Q: What does r2SCAN give for Cu₄Zn₈In (space group No. 139)?
A: The Drude plasma frequency is 6.09 eV, the root-mean-square Fermi velocity is 8.50 ×10⁵ m/s, the bulk resistivity × electron mean free path is 12.5 ×10⁻¹⁶ Ω m², the minimum unscreened plasma frequency is 6.04 eV, the largest intraband plasma frequency is 6.18 eV and the product of resistivity and electron mean free path along the most favourable axis is 11.3 ×10⁻¹⁶ Ω m².